DFT results

## CuBi4Te7 (P-3m1)
LDA results
density of electronic states g(E) within roughly 0.4 eV on either side of the Fermi level: 0.431 states/eV per atom

## (100)-oriented CoNiInSb surface (P2_1), 14.6 Å thick film
HSE12s+SOC results
density of electronic states g(E) within roughly 0.2 eV on either side of the Fermi level: 0.325 states/eV per atom